Computed values

formula, space group, case, method, remark, result
bare (111)-oriented copper surface, -, "ordered monolayer of the amine C18H39N (R-NH2 → RNH2*, R = octadecyl), 3.64 molecules per square nanometre, with 1 in the computational cell", optB88-vdW on rev-vdW-DF2 geometries, this kind of calculation missed its lab check; such changes were mostly too negative; noisy by about 0.05 eV, Φ_coated − Φ_uncoated -2.33 eV
the reaction Rh(cod)(Cp)* + O* → Rh(cyclo[CCHCHCHCH])(cod)* + OH* on Rh(111), -, "cod: 1,5-cyclooctadiene", rev-vdW-DF2, this method missed its lab check, energy barrier measured from the isolated adsorbed reactants 1.17 eV
aqueous half-reaction [Ru(C2H3O2)(H2O)5]²⁺ + e⁻ ⇌ [Ru(C2H3O2)(H2O)5]⁺, -, "ligand, in any protonation state: acetate", ωB97M-V/SMD//B3LYP-D4 with no outer waters and a literature proton hydration energy, this method missed its lab check; the method's mean absolute error on like measurements is 0.49 V, standard electrode potential vs SHE 0.65 V
intermetallic NiAl, #221, "surface step with line direction [11̄0] on the (110) plane, single-height step on vicinal (4 4 1̄) with 11.4 Å wide terraces, no reconstruction, PBEsol lowest-energy edge at midpoint chemical potentials, minimum coordination number 7 at Al, 0.5 extra Al atoms per repeat unit with respect to the bulk and terraces, average for Al sites with coordination number 10 within 2.98 Å", DFT (PBEsol), -, atomic shift from the bulk-truncated position perpendicular to the vicinal plane (positive toward the vacuum) 0.09 Å; average relative bond-length change Δd/d_bulk 0.9 %
SiHClI⁺ + H + 2e⁻ channel in electron ionization of gaseous SiH₂ClI, -, -, PBE0-D3(BJ)//ωB97X-D3(BJ), not checked against measurements, minimum energy thermochemically required for the reaction at 0 K 11.22 eV
threefold-coordinated N with a dangling bond (bonded to three Ga) near SiO₂/GaN interfaces on polar GaN faces, -, "d = 1.1 Å into GaN, interface 2: N-polar GaN(0001̄)/SiO₂", HISS, one site in one model; the same calculation in HSE06 failed its lab check on Si and SiC, "ε(0/-1) − E_VBM, GaN 2.15 eV"
β-Si₃N₄, #176, "Sc dopant on a Si site, M_tot = 1 μ_B at q = 0, M_tot = 0 μ_B at q = -1", hybrid DFT (HSE06), -, acceptor ionization energy (−/0) 0.58 eV; (−/0) level's depth below the conduction band minimum 5.18 eV
"SiH₂Br₂(a) → SiHBr₂(a) + H(a) on the Si-terminated (111) face of TiSi₂, Strukturbericht C54", -, -, harmonic transition-state theory on optB88-vdW//rev-vdW-DF2, "the same calculation in rev-vdW-DF2 missed its lab check on barriers; no saddle, as the path falls straight to the products", "log10 k_fwd (s⁻¹) at 200 °C 12.4; log10 k_fwd (s⁻¹) at 300 °C 12.4; log10 k_fwd (s⁻¹) at 400 °C 12.4; lg(k_rev/s⁻¹) at 300 °C, site-normalised, unit coverages 7.6; log₁₀ of the surface reaction probability per collision from the gas phase at 300 °C -0.1"
amorphous SiO₂ with 4.1 OH/nm², -, "tricarbonyl(trimethylenemethane)ruthenium adsorbed, 1.45 nm² supercell", transition-state theory on optB88-vdW//r²SCAN+rVV10, not checked against measurements; one patch of a glass that a learned potential made; the reference surface relaxed to a lower form; the slab has a lower form, activation energy for molecular desorption from the Arrhenius equation at 250 °C 0.95 eV; log10 of the first-order rate constant for molecular desorption in s⁻¹ at 150 °C 6.3; log10 of the first-order rate constant for molecular desorption in s⁻¹ at 250 °C 8.5; log10 of the first-order rate constant for molecular desorption in s⁻¹ at 350 °C 9.9; log10 of the first-order rate constant for molecular desorption in s⁻¹ at 450 °C 11.0
monoclinic ZrO₂, #14, "C dopant on an O site, charge +2, spin 1, on the O site with 3 Zr at a mean 2.09 Å, about C1 symmetry, nucleus: O with 1 C at 1.32 Å and 2 Zr at 2.19 to 2.23 Å, 1.32 Å from the atom with the most spin", DD-PBE0 on HSE06 geometries, this charge is never the stable one; the ground state is unsure, ¹⁷O isotropic hyperfine coupling constant -12.1 MHz; anisotropic ¹⁷O hyperfine coupling constant b (A∥ = a + 2b) 10.8 MHz; quadrupolar coupling constant χ of oxygen-17 -5.44 MHz; N↑ − N↓ in the atom's Voronoi cell 0.260 electrons
amorphous InGaZnO4 of low density (5.53 g/cm³), -, "Ga atom (with a share of the trapped electrons; neighbours O at 1.80 and 1.89 Å; nearest metal Ga at 2.46 Å; 3.21 Å from the defect) at interstitial H (charge -1; as a hydroxyl; nearest metals Zn at 2.4 Å, Ga at 2.5 Å, In at 2.5 Å, In at 2.8 Å and Ga at 3.2 Å)", DFT (r2SCAN), "a learned potential made the glass; metals trap two of the electrons, and in HSE06 such forms are almost never as stable as charge +1; includes a lasting rearrangement of the glass", increase in s-electron count within the atomic sphere relative to the same atom without the defect 0.20
SiH₂CH₂CHCH₂* dissociation to SiHCH₂CHCH₂* + H* on Si-terminated PtSi(011) (cell axes ordered b < a < c), -, -, r²SCAN+rVV10//rev-vdW-DF2, not checked against measurements, "surface reaction energy ΔE, each adsorbate in its own cell -0.66 eV"
hydroxylated bixbyite In₂O₃(111) substrate with 3.4 × 10¹⁴ bridging OH groups/cm², -, "surface O atom (bonded to In, and to Hf of the adsorbate; accepting an H bond from O; 0.7 Å above the adsorbate-free surface's top heavy atom) beside the adsorbed product of the step O-H* + Hf(NEtMe)4 → O-Hf(NEtMe)3* + HNEtMe, coverage 0.56 × 10¹⁴ cm⁻²", r²SCAN ΔSCF on r²SCAN+rVV10 geometries, "its lab check passed, but had no case like this; the product may have lower forms; less sure, as electrons probably drifted into a level that the hole pulls down", binding energy Eb of the oxygen 1s level with respect to the vacuum level of the surface without adsorbates (calibrated to one measured line) 533.59 eV; O 1s core-level shift with respect to the substrate line -0.28 eV; screening component of the substrate-referenced oxygen 1s binding-energy shift 0.27 eV
polar orthorhombic ZrO₂ (space group 29) with cation-site Y at 6.25% and compensating O vacancies on 1.56% of the O sublattice, -, "(111) thin film, in-plane biaxial strain -2%, one Zr₃₀Y₂O₆₃ quasirandom supercell, homogeneous ferroelectric switching along the polar/spacer layer-exchange path", DFT (r2SCAN), not checked against measurements, "ferroelectric switching barrier 30.8 meV per formula unit; end-point energy difference of the switching path (final minus initial) at fixed dopant arrangement 19.3 meV per formula unit; ferroelectric polarization Ps along c, half of the total reversal 2P_s 49.9 μC/cm²"
F₂ on amorphous Al₂O₃ bearing 7.2 nm⁻² F, -, "molecular adsorbate, areal density 0.90 nm⁻²", r²SCAN+rVV10, "one small patch, and a learned potential made the glass; the surface is metastable, as it has a lower form; at best metastable, as a reacted form is lower in r2SCAN+rVV10", surface deformation energy 0.05 eV; adsorbate contribution to the deformation energy 0.05 eV; interaction energy between the deformed adsorbate and the deformed surface -0.46 eV; nonlocal correlation contribution to the adsorption energy (dispersion) -0.10 eV; ZPE change on adsorption 0.02 eV; highest adsorbate harmonic frequency 755 1/cm
ZnO (zinc oxide), -, "P dopant on an O site, charge state -1", DFT (PBEsol), -, shortest P–Zn distance around P (×3) 2.19 Å; stretching force constant between phosphorus and each of its 3 nearest zinc atoms 10.0 eV/Å²; P–Zn distance (4th nearest Zn atom) 2.21 Å; bond-stretching force constant k between P and its 4th closest Zn atom 9.0 eV/Å²
amorphous TiO₂ with 4.1 OH/nm², -, "reaction C2H5O* + H2 → EtOH + H* at a full inhibitor layer of ethanol (bound by EtOH + OH* → C2H5O* + H2O; 4.1 per nm²), surface cell area 1.46 nm², p = 10 Pa", transition-state theory on ωB97M-V//r²SCAN+rVV10, r2SCAN+rVV10 missed its lab check on layers' densities and losses; one patch of a glass that a learned potential made; the loss may only thin the layer, "log10 of net reaction events per site per second at 150 °C, disregarding competing reactions -14.5; log10 of net reaction events per site per second at 250 °C, disregarding competing reactions -11.3; log10 of net reaction events per site per second at 350 °C, disregarding competing reactions -9.1; log10 of net reaction events per site per second at 450 °C, disregarding competing reactions -7.5"
hcp-Ru STGB (112̄1)[11̄00] with C solute, -, areal solute density 1/0.84 nm⁻², DFT (PBEsol), the same calculation in r2SCAN missed its lab check, "E_seg at the most stable segregation site, relative to an interstitial site in bulk Ru (negative if bound) -0.32 eV"
t-HfO₂:Ba (P42/nmc) with 3.12% Ba on the cation sublattice and 1.56% charge-compensating V_O on the O sublattice, -, "epitaxially strained to the (111) plane of the polar phase at -3% biaxial strain, in its own lowest-energy orientation, single Hf₃₁BaO₆₃ SQS", DFT (r2SCAN), "not checked against measurements; the tetragonal cell is distorted, and is tetragonal only on average", ε∞ (mean) 4.68
oxygen vacancy (V_O) in amorphous indium gallium zinc oxide with In:Ga:Zn = 4:2:3, -, "simulation cell of 168 atoms, sample ID 3, Fermi level at the conduction band bottom, energies vs. ½O₂", HSE06 (relaxed in HSE06), a learned potential made the glass; not checked against measurements; corrected for the glass's own relaxation, "formation energy of the most stable site plus percolation barrier for migration, charge +2 3.33 eV"
a-InGaZnO (In:Ga:Zn = 1:4:1), -, "Ga atom (bonded to 4 O; 2.45 Å from the defect) at interstitial H (charge +1; as a hydroxyl; nearest metals In at 2.4 Å, Ga at 2.5 Å, Ga at 2.6 Å, Ga at 2.8 Å and Ga at 3.0 Å)", DFT (r2SCAN), such values missed their lab check; a learned potential made the glass, ⁷¹Ga quadrupole coupling C_Q (eQV_zz/h) -10.7 MHz; electric-field-gradient (EFG) asymmetry η 0.28
the reaction CH3NH* → CH3N* + H* on Si/Ti-terminated Ti5Si3(0001), -, -, RPBE//rev-vdW-DF2, not checked against measurements; its magnetic state may differ from rev-vdW-DF2's; the program warned about an electronic state, "surface reaction energy ΔE, each adsorbate in its own cell -1.72 eV"
gas-phase fragmentation of the YOCl⁻ anion to O⁻ and neutral YCl, -, -, ωB97M-V//ωB97X-D3(BJ), not checked against measurements, 0 K dissociation energy 6.30 eV
one In atom filling a single Ir vacancy 3.5 Å beneath the Si-terminated (011) facet of IrSi, -, indexed with b < a < c, r²SCAN+rVV10 on rescaled rev-vdW-DF2 geometries, "the same calculation in rev-vdW-DF2 missed its lab check on pure metals; a whole plane shifted sideways, so it may depend on the slab's size", "energy change on replacing one iridium atom with indium drawn from gaseous InH₃ less 3/2 H₂, the removed atom going to solid iridium -0.34 eV"
TaN, P-62m, "interstitial F, most stable site, F next to 4 Ta and 6 N", DFT (r2SCAN), -, "F LVM energy (lowest of 3 modes, fixed host) 62 meV; F vibrational energy ħω (middle of three modes, frozen host lattice) 64 meV; vibrational quantum hν of F in a rigid host (stiffest of three modes) 64 meV"
the aqueous cleavage of the Si-Cl bond of SiH3-Cl by water, -, "3 further explicit waters, in pure water, associative path", ωB97M-V/SMD//B3LYP-D4, "this method missed its lab check; no saddle was found, so a constrained structure stands in for it", Gibbs free energy of the first transition state (Si-O bond formation) relative to the separated reactants at 25 °C 20.7 kJ mol⁻¹
wurtzite GaN with Ca on 16.7% of the cation sites and Hf on 16.7% of the cation sites, -, "stress-free, one quasi-random Ga32Ca8Hf8N48 cell", DFT (r2SCAN), not checked against measurements, lattice parameter a 3.355 Å; lattice constant c 5.303 Å
Pt(MeCp)Me3 adsorbed on bare Co(0001), -, "coverage 1.19 per nm², intact", r²SCAN+rVV10, "at best metastable, as a reacted form is lower in r2SCAN+rVV10", surface deformation energy 0.10 eV; adsorbate contribution to the deformation energy 0.60 eV; interaction energy between the deformed adsorbate and the deformed surface -1.82 eV; nonlocal correlation contribution to the adsorption energy (dispersion) -0.76 eV
α-AlF3(11-20), -, "reaction AlCl2* + F* → Al vacancy + AlFCl2(g) at a top Al atom (originally bonded to 5 F), 1.39 nm² cell", HSE06-D3(BJ)//r²SCAN+rVV10, not checked against measurements; a state may be metastable, ΔE_des of the etch product 3.32 eV
free pair of neutral antimony and bismuth atoms, -, "lowest-energy electronic solution found, vs. two non-interacting atoms", scalar-relativistic CCSD(T), not checked against measurements, interaction energy at a separation of 1 Å 378.9 eV; interaction energy at a separation of 1.1 Å 242.2 eV
gas-phase reaction SeH → Se + H, -, -, a collision-limit estimate on ωB97M(2)//PBE0-D3(BJ), not checked against measurements, "log10 k∞ (s⁻¹), upper bound, 200 °C -19.5; log10 k∞ (s⁻¹), upper bound, 300 °C -13.4; log10 k∞ (s⁻¹), upper bound, 400 °C -9.2"
a-AlN, -, "reaction Al-N + H2 → Al-H + H-N of one molecule with one Al-N bond, one typical site with d(Al–N) = 1.97 Å, CN(attacked Al) = 4 N, CN(leaving N) = 4 Al, ∠Al–N–Al = 89°, 107° and 112° to this bond", rev-vdW-DF2 on r²SCAN+rVV10 geometries, the same calculation in r2SCAN+rVV10 missed its lab check on reaction energies; a learned potential made the glass; other bonds change too; the search is unsure in glasses with a metal, "ΔE_rxn (vs. free molecule + empty glass, negative = favourable) 0.98 eV"